DFT results

compound, symmetry, system, functional, remark, formation energy per atom relative to the parent bulk crystal at 0 K [eV per atom], surface excess energy based on nominal area at 0 K [J/m^2]
Al3Os2, "I4/mmm, no. 139", "freestanding nanowire (growth direction [110], diameter 1.18 nm), 35-atom Al21Os14 repeat unit", RPBE on rescaled r2SCAN geometries, not checked against measurements; partly reconstructed from the ideal cut, 0.642, 2.16
nickel, "Fm-3m, no. 225", "suspended (100)-oriented film, 0.52 nm in thickness,, 3-atomic-layer-thick film", RPBE on rescaled PBEsol geometries, not checked against measurements, 0.516, 1.97